Simulation summary

formula; symmetry; functional; result
LuOI; No. 129; r2SCAN+rVV10; "conduction-band density of states effective mass 4.41 m0; minimum directional electron effective mass 1.51 m0; electron effective mass in the heaviest direction 4.62 m0; CB to CB+1 separation ΔE at the CBM k-point 0.00 eV; hole density-of-states effective mass 3.61 m0; mh* along the lightest direction 0.46 m0"
CsSnBr3; No. 167; r2SCAN+rVV10; "conduction-band density of states effective mass 0.49 m0; minimum directional electron effective mass 0.33 m0; electron effective mass in the heaviest direction 0.33 m0; CB to CB+1 separation ΔE at the CBM k-point 0.05 eV; hole density-of-states effective mass 0.08 m0; mh* along the lightest direction 0.08 m0"
Cs2AgAlI6; No. 225; r2SCAN+rVV10; "conduction-band density of states effective mass 0.16 m0; minimum directional electron effective mass 0.16 m0; electron effective mass in the heaviest direction 0.16 m0; CB to CB+1 separation ΔE at the CBM k-point 4.11 eV; hole density-of-states effective mass 4.53 m0; mh* along the lightest direction 1.22 m0"
KLi2Sb; No. 225; r2SCAN; "conduction-band density of states effective mass 1.57 m0; minimum directional electron effective mass 0.475 m0; electron effective mass in the heaviest direction 0.475 m0; CB to CB+1 separation ΔE at the CBM k-point 0.48 eV; hole density-of-states effective mass 0.931 m0; mh* along the lightest direction 0.438 m0"
TlOCl; No. 59; r2SCAN+rVV10; "conduction-band density of states effective mass 0.28 m0; minimum directional electron effective mass 0.24 m0; electron effective mass in the heaviest direction 0.35 m0; CB to CB+1 separation ΔE at the CBM k-point 2.51 eV; hole density-of-states effective mass 7.12 m0; mh* along the lightest direction 0.93 m0"
antifluorite K2O; -; r2SCAN; "conduction-band density of states effective mass 0.418 m0; minimum directional electron effective mass 0.424 m0; electron effective mass in the heaviest direction 0.424 m0; smallest vertical energy difference between the electron band and the next band near the CB edge 3.72 eV; hole density-of-states effective mass 22.644 m0; mh* along the lightest direction 5.517 m0"
BaIn2Br4; No. 31; r2SCAN+rVV10; "conduction-band density of states effective mass 1.14 m0; minimum directional electron effective mass 0.26 m0; CB to CB+1 separation ΔE at the CBM k-point 0.51 eV; hole density-of-states effective mass 1.77 m0; mh* along the lightest direction 0.39 m0; mh* along the heaviest direction 48.8 m0"
CdIn2Te3Se; No. 1; r2SCAN+rVV10; "conduction-band density of states effective mass 0.14 m0; minimum directional electron effective mass 0.12 m0; electron effective mass in the heaviest direction 0.19 m0; CB to CB+1 separation ΔE at the CBM k-point 0.93 eV; hole density-of-states effective mass 1.30 m0; mh* along the lightest direction 0.42 m0"
Cs2PdI4Br2; No. 44; r2SCAN+rVV10; "conduction-band density of states effective mass 0.439 m0; minimum directional electron effective mass 0.071 m0; electron effective mass in the heaviest direction 1.309 m0; CB to CB+1 separation ΔE at the CBM k-point 0.90 eV; hole density-of-states effective mass 1.654 m0; mh* along the lightest direction 1.088 m0"
Sr4PbSn; No. 11; r2SCAN+rVV10; "conduction-band density of states effective mass 0.33 m0; minimum directional electron effective mass 0.12 m0; electron effective mass in the heaviest direction 0.61 m0; CB to CB+1 separation ΔE at the CBM k-point 0.32 eV; hole density-of-states effective mass 0.73 m0; mh* along the lightest direction 0.15 m0"
TlInS2; No. 166; r2SCAN; "conduction-band density of states effective mass 0.60 m0; minimum directional electron effective mass 0.20 m0; electron effective mass in the heaviest direction 0.33 m0; CB to CB+1 separation ΔE at the CBM k-point 1.53 eV; hole density-of-states effective mass 0.95 m0; mh* along the lightest direction 0.15 m0"
Sr3CdTa2O9; No. 164; r2SCAN; "conduction-band density of states effective mass 1.03 m0; minimum directional electron effective mass 0.81 m0; electron effective mass in the heaviest direction 1.95 m0; CB to CB+1 separation ΔE at the CBM k-point 0.25 eV; hole density-of-states effective mass 5.91 m0; mh* along the lightest direction 0.87 m0"